Q: What does PET-MAD-S 1.6 (machine-learned potential) give for AlNiPtAs [Pmn21, #31] (biaxially strained by +0.75% in the (001) plane)?
A: The energy relative to the unstrained cell is 0.577 meV/atom and the mean in-plane stress, positive in tension is 0.830 GPa.

Task: estimate the MACE-MPA-0 (machine-learned potential) result for CdZnO2 [P4/mmm, #123] (biaxially strained by +3.6% in the (100) plane).
Answer: energy relative to the unstrained cell 20.79 meV/atom and mean in-plane stress, positive in tension 7.421 GPa

Task: estimate the GGA-PBEsol result for zinc-blende GaSb [F-43m] (+3% uniaxial strain along [111], other dimensions held).
Answer: energy relative to the unstrained cell 7.853 meV/atom and uniaxial stress, positive in tension 2.898 GPa

Task: estimate the MACE-MPA-0 (machine-learned potential) result for PbSnAg5O6 [P312, #149] (under uniaxial strain of -2.25% in the [11-20] direction).
Answer: energy relative to the unstrained cell 1.939 meV/atom and uniaxial stress, positive in tension -1.857 GPa

Task: estimate the GGA-PBEsol result for NbTaP2 [Pmm2, #25] (biaxially strained by -3% in the (001) plane).
Answer: energy relative to the unstrained cell 36.71 meV/atom and mean in-plane stress, positive in tension -12.67 GPa

Task: estimate the SevenNet-0 (machine-learned potential) result for Mg2Co3Fe3C2 [P4mm, #99] (uniaxially strained by +1% along [110], zero transverse strain).
Answer: energy relative to the unstrained cell 0.745 meV/atom and uniaxial stress, positive in tension 2.162 GPa

Task: estimate the GGA-PBEsol result for GeSi2 [C2/m] (-4.5% biaxial strain in the (001) plane).
Answer: energy relative to the unstrained cell 58.83 meV/atom and mean in-plane stress, positive in tension -10.29 GPa

Q: What does LDA give for Cs2ClBr [P4/mmm] (+3.6% biaxial strain in the (001) plane)?
A: The energy relative to the unstrained cell is 12.73 meV/atom and the mean in-plane stress, positive in tension is 1.602 GPa.

Task: estimate the GGA-PBEsol result for Cu2Ag2Co [R3m, #160] (biaxially strained by +0.5% in the (0001) plane) (remark: doubtful).
Answer: energy relative to the unstrained cell 0.506 meV/atom

Q: What does PBE+rVV10L give for Be2HgCdS4 [P3m1, #156] (under uniaxial strain of -1.5% in the [0001] direction)?
A: The energy relative to the unstrained cell is 1.843 meV/atom and the uniaxial stress, positive in tension is -1.916 GPa.

Task: estimate the GGA-PBE result for NbTaLi2O6 [R-3, #148] (uniaxially strained by +2.4% along [1-100], zero transverse strain).
Answer: energy relative to the unstrained cell 4.554 meV/atom and uniaxial stress, positive in tension 5.979 GPa

Q: What does SevenNet-0 (machine-learned potential) give for TiZrMn2O6 [R3, #146] (biaxially strained by -1.5% in the (0001) plane)?
A: The energy relative to the unstrained cell is 4.664 meV/atom and the mean in-plane stress, positive in tension is -4.169 GPa.